Computed values

r2SCAN meta-GGA predicts that La2Co2In (Immm) has a states at the Fermi level per eV per atom of its element (La 5d) of 0.82, a states at the Fermi level per eV per atom of its element (La 4f) of 0.11, a states at the Fermi level per eV per atom of its element (Co 3d) of 0.90, a states at the Fermi level per eV per atom of its element (In 5s) of 0.035 and a states at the Fermi level per eV per atom of its element (In 5p) of 0.70.
r2SCAN meta-GGA predicts that Mn1 Rh2 Zn1 (Fm-3m, no. 225) has a states at the Fermi level per eV per atom of its element (Mn 3d) of 0.44, a states at the Fermi level per eV per atom of its element (Rh 4d) of 0.80 and a states at the Fermi level per eV per atom of its element (Zn 3d) of 0.017.